{"formula": "C_i near the SiO2/4H-SiC(11-20) interface", "case": "host: amorphous SiO2, depth from interface 1: 4.7 Å, coordination at charge +2: 2 O + 1 Si, at charge -2: 1 O + 2 Si", "xc": "r²SCAN", "remark": "one site in one model; shallow levels aren't counted; includes a wider rearrangement of the stack", "favoured charge state with the Fermi energy at the 4H-SiC VBM [e]": 2, "stable charge state at the CBM of 4H-SiC [e]": -1}